When monoclinic ordered Ba0.5Sr0.5Bi5 [C2/m, No. 12] is calculated with vdW-DF-cx, the computed Eg is 0.00 eV. When Pb2Hg4Se3S3 [P1] (+3% biaxial strain in the (001) plane) is calculated with PET-OMAD-S (machine-learned potential), the average volume per atom is 29.7 Å3/atom.